{"formula": "HfTiAsP", "sg": "P6_3mc", "case": "Te-on-P substitution (Te_P), 1 in 8", "xc": "r2SCAN", "energy of substitution [eV]": 2.3}
{"formula": "Y2VPO8", "sg": "I-4m2", "case": "F-on-O substitution (F_O) (next to 1 P), 1 in 24", "xc": "HSE06", "energy of substitution [eV]": 0.6}
{"formula": "Ga3P2As", "sg": "P3m1", "case": "Sn-on-Ga substitution (Sn_Ga) (site 2 of 6), 1 in 24", "xc": "PBEsol", "energy of substitution [eV]": 1.5}
{"formula": "Rb2VF4", "sg": "I4/mmm", "case": "Cs-on-Rb substitution (Cs_Rb), 1 in 8", "xc": "vdW-DF2", "remark": "doubtful: it includes the strain energy of another functional's geometry", "energy of substitution [eV]": 0.0}
{"formula": "PdAgZn2", "sg": "Fm-3m", "case": "Pt-on-Pd substitution (Pt_Pd), 1 in 8", "xc": "r2SCAN", "energy of substitution [eV]": -0.2}
{"formula": "ScAlO3 perovskite", "sg": "Pnma", "case": "P-on-Al substitution (P_Al), 1 in 8", "xc": "PBEsol", "energy of substitution [eV]": 6.7}
{"formula": "Sc4SSe5", "sg": "C2/m", "case": "P-on-Se substitution (P_Se) (site 1 of 3), 1 in 15", "xc": "PET-MAD-S 1.6 (machine-learned potential)", "energy of substitution [eV]": 1.6}
{"formula": "Rh2Al5", "sg": "P63/mmc", "case": "Si substituting for Al (next to 8 Al and 4 Rh), 1 in 20", "xc": "SevenNet-0 (machine-learned potential)", "energy of substitution [eV]": 0.3}
{"formula": "Sr2Pd", "sg": "I4/mmm", "case": "Pt-on-Pd substitution (Pt_Pd), 1 in 9", "xc": "PBEsol", "energy of substitution [eV]": -0.5}
{"formula": "Cu2SnTe3", "sg": "Cm", "case": "Se-on-Te substitution (Se_Te) (next to 3 Cu and 1 Sn), 1 in 15", "xc": "PET-OMat-S (machine-learned potential)", "energy of substitution [eV]": -0.2}
{"formula": "Mn5Si3-type Nb5Si3", "case": "Sb-on-Si substitution (Sb_Si), 1 in 12", "xc": "r2SCAN", "energy of substitution [eV]": 1.4}
{"formula": "Ca2Cu4SiGe", "sg": "P-3m1", "case": "Li-on-Cu substitution (Li_Cu) (next to 3 Cu and 3 Si), 1 in 16", "xc": "HSE06", "energy of substitution [eV]": 0.0}
{"formula": "In3Al2AsSb4", "sg": "C2", "case": "Bi-on-Sb substitution (Bi_Sb) (site 3 of 4), 1 in 12", "xc": "LDA", "remark": "doubtful: it includes the strain energy of another functional's geometry", "energy of substitution [eV]": 0.4}
{"formula": "Mg2InBi", "sg": "Pmmn", "case": "Hg-on-In substitution (Hg_In), 1 in 8", "xc": "WC", "remark": "doubtful: it includes the strain energy of another functional's geometry", "energy of substitution [eV]": -0.4}
{"formula": "CaF2", "sg": "Fm-3m", "case": "Zr-on-Ca substitution (Zr_Ca), 1 in 8", "xc": "TM", "remark": "doubtful: it includes the strain energy of another functional's geometry", "energy of substitution [eV]": 4.0}
{"formula": "MgV2O4", "sg": "I4_1/amd", "case": "Ru-on-vanadium substitution (Ru_V), 1 in 8", "xc": "r2SCAN", "remark": "doubtful: the reference from which the result counts may be unsound", "energy of substitution [eV]": 3.9}
{"formula": "Ba3Ir4Ge16", "sg": "Fmmm", "case": "Sr-on-Ba substitution (Sr_Ba) (18-fold site), 1 in 6", "xc": "HSE06", "energy of substitution [eV]": 0.3}
{"formula": "TaNb2Ge2", "sg": "P4/mbm", "case": "As substituting for Ge, 1 in 12", "xc": "r2SCAN+SOC", "remark": "doubtful: it includes the strain energy of another functional's geometry", "energy of substitution [eV]": 0.2}
{"formula": "BaWO4", "sg": "C2/c", "case": "Ge substituting for W, 1 in 4", "xc": "r2SCAN", "energy of substitution [eV]": 7.4}
{"formula": "MnRh2Al", "sg": "Fm-3m", "case": "Co-on-Mn substitution (Co_Mn), 1 in 8", "xc": "BEEF-vdW", "remark": "doubtful: it includes the strain energy of another functional's geometry", "energy of substitution [eV]": 0.9}
{"formula": "Mg2Ga", "sg": "P6_3/mmc", "case": "Li-on-Mg substitution (Li_Mg), 1 in 36", "xc": "MACE-MPA-0 (machine-learned potential)", "energy of substitution [eV]": -0.3}
{"formula": "B20 CoSi", "sg": "P2_13", "case": "Bi-on-Co substitution (Bi_Co), 1 in 16", "xc": "PBEsol", "energy of substitution [eV]": 8.2}
{"formula": "LaCuGa", "sg": "P31m", "case": "Mg-on-Cu substitution (Mg_Cu) (next to 3 Ga and 6 La), 1 in 18", "xc": "r2SCAN", "energy of substitution [eV]": 0.9}
{"formula": "pyrite-type GeN2", "case": "Sn-on-Ge substitution (Sn_Ge), 1 in 8", "xc": "HSE06", "remark": "doubtful: it includes the strain energy of another functional's geometry", "energy of substitution [eV]": 1.3}
{"formula": "Hf3Zr4TaN8", "sg": "R-3m", "case": "Pb-on-Zr substitution (Pb_Zr) (site 1 of 2), 1 in 8", "xc": "HSE06", "energy of substitution [eV]": 6.7}
{"formula": "IrSF", "sg": "R3m", "case": "Sb substituting for S, 1 in 16", "xc": "HSE06+D3(BJ)", "remark": "doubtful: it includes the strain energy of another functional's geometry", "energy of substitution [eV]": 2.2}
{"formula": "BaNb7O9", "sg": "P4/mmm", "case": "C-on-O substitution (C_O) (site 1 of 4), 1 in 18", "xc": "PBEsol", "energy of substitution [eV]": 5.8}
{"formula": "luzonite Cu3AsS4", "case": "Ge-on-Cu substitution (Ge_Cu) (site 1 of 2), 1 in 12", "xc": "r2SCAN", "energy of substitution [eV]": 1.3}
{"formula": "cubic PdSe2", "case": "Be-on-Pd substitution (Be_Pd), 1 in 16", "xc": "HSE06", "remark": "doubtful: it includes the strain energy of another functional's geometry", "energy of substitution [eV]": 0.3}
{"formula": "K2NiF4-type Ca2SiO4", "sg": "I4/mmm", "case": "Sn-on-Si substitution (Sn_Si), 1 in 9", "xc": "AM05", "remark": "doubtful: it includes the strain energy of another functional's geometry", "energy of substitution [eV]": 5.5}
{"formula": "Be4SeTe3", "sg": "P-4m2", "case": "P substituting for Se, 1 in 8", "xc": "AM05", "remark": "doubtful: it includes the strain energy of another functional's geometry", "energy of substitution [eV]": 1.7}
{"formula": "InGa3P4", "sg": "Amm2", "case": "Te substituting for P (next to 4 Ga), 1 in 16", "xc": "r2SCAN+SOC", "remark": "doubtful: it includes the strain energy of another functional's geometry", "energy of substitution [eV]": 1.3}